When the reaction Si-H* + Si2H6 → Si-SiH2(SiH3)* + H2 on Si0.5Ge0.5(100)-(2×1), with one H on each dimer atom (1.22 nm² cell, gas at 10 Pa) is calculated with transition-state theory on optB88-vdW//r²SCAN+rVV10 (remark: r2SCAN+rVV10 missed its lab check on sticking probabilities; one random arrangement of the alloy; other bonds change too; with estimated vibrations), the base-10 logarithm of the unimolecular rate constant from the adsorbed state in s⁻¹ at 250 °C is -7.0.
We ran transition-state theory on rev-vdW-DF2//r²SCAN+rVV10 on the reaction [C2H3O2]* + HfCp2Me2 → Me* + [C2H3O2]Hf(C5H5)2Me* (HfCp2Me2 = bis(cyclopentadienyl)dimethylhafnium) at a full inhibitor layer of acetic acid (bound by AcOH + OH* → C2H3O2* + H2O; 6.7 per nm²), less one molecule per cell, on amorphous HfO2 with 6.7 OH per nm² (1.19 nm² cell, gas at 10 Pa) (remark: not checked against measurements; an unconfirmed saddle; one patch of a glass that a learned potential made; with estimated vibrations) and found that its base-10 logarithm of the unimolecular rate constant from the adsorbed state in s⁻¹ at 250 °C is -3.9.
When the reaction N-H* + Ru(tmm)(CO)3 → N-Ru(CO)3(tmm·H)* (Ru(tmm)(CO)3 = tricarbonyl(trimethylenemethane)ruthenium) at a full inhibitor layer of trichloro(propyl)silane (bound by Si(nPr)Cl3 + H* → SiC3H7Cl2* + HCl; 2.6 per nm²) on amorphous Si3N4 with 4.3×10¹⁴ cm⁻² NH2 and 4.3×10¹⁴ cm⁻² NH (1.16 nm² cell, gas at 10 Pa) is calculated with transition-state theory on rev-vdW-DF2//r²SCAN+rVV10 (remark: not checked against measurements; a higher saddle may lie on the way; from a constrained structure, not a true saddle; its edge-sharing tetrahedra may be unusually reactive; one patch of a glass that a learned potential made; the slab has a lower form; with estimated vibrations), the base-10 logarithm of the unimolecular rate constant from the adsorbed state in s⁻¹ at 250 °C is -14.8.
We ran transition-state theory on rev-vdW-DF2//r²SCAN+rVV10 on the reaction O-H* + MoO2Br2 → O-MoOBr2(OH)* on amorphous TiO2 with 4.1 OH per nm² (1.46 nm² cell, gas at 10 Pa) (remark: this method missed its lab check on sticking probabilities; a higher saddle may lie on the way; an unconfirmed saddle; from a constrained structure, not a true saddle; one patch of a glass that a learned potential made; with estimated vibrations) and found that its base-10 logarithm of the unimolecular rate constant from the adsorbed state in s⁻¹ at 250 °C is 5.8.
We ran transition-state theory on ωB97M-V//r²SCAN+rVV10 on the reaction O-[C4H12NSi]* + MoCp2H2 → O-MoH(C5H5)2* + [C4H12NSi]H (MoCp2H2 = bis(cyclopentadienyl)dihydridomolybdenum) at a full inhibitor layer of bis(dimethylamino)dimethylsilane (bound by SiMe2(NMe2)2 + H* → SiC4H12N* + C2H7N; 2.1 per nm²) on amorphous SiO2 with 4.1 OH per nm² (1.45 nm² cell, gas at 10 Pa) (remark: not checked against measurements; from a constrained structure, not a true saddle; one patch of a glass that a learned potential made; the slab has a lower form; with estimated vibrations) and found that its base-10 logarithm of the unimolecular rate constant from the adsorbed state in s⁻¹ at 250 °C is -25.1.
When the reaction [C2H3O2]* + Mo(NtBu)2(NMe2)2 → NMe2* + [C2H3O2]Mo(NtBu)2(NMe2)* (Mo(NtBu)2(NMe2)2 = bis(tert-butylimido)bis(dimethylamido)molybdenum) at a full inhibitor layer of acetic acid (bound by AcOH → C2H3O2* + ½ H2; 7.4 per nm²), less one molecule per cell, on bare (110) face of tungsten (1.48 nm² cell, gas at 10 Pa) is calculated with transition-state theory on rev-vdW-DF2//r²SCAN+rVV10 (remark: not checked against measurements; from a constrained structure, not a true saddle; with estimated vibrations), the base-10 logarithm of the unimolecular rate constant from the adsorbed state in s⁻¹ at 250 °C is -40.0.
We ran transition-state theory on optB88-vdW//r²SCAN+rVV10 on the reaction AcOH → OAc* + H* (by O-H scission; AcOH = acetic acid) on amorphous MoO3 with 4.1 OH per nm² (a model of molybdenum's native oxide) (1.46 nm² cell, gas at 10 Pa) (remark: r2SCAN+rVV10 missed its lab check on sticking probabilities; a lower path may exist; one patch of a glass that a learned potential made; with estimated vibrations) and found that its base-10 logarithm of the unimolecular rate constant from the adsorbed state in s⁻¹ at 250 °C is 6.3.
When the reaction MeSH → SMe* + H* (by S-H scission; MeSH = methanethiol) on amorphous Al2O3 film surface with an areal OH density of 7.2/nm² (1.11 nm² cell, gas at 10 Pa) is calculated with transition-state theory on rev-vdW-DF2//r²SCAN+rVV10 (remark: this method missed its lab check on sticking probabilities; one patch of a glass that a learned potential made; the slab has a lower form; with estimated vibrations), the base-10 logarithm of the unimolecular rate constant from the adsorbed state in s⁻¹ at 250 °C is 6.5.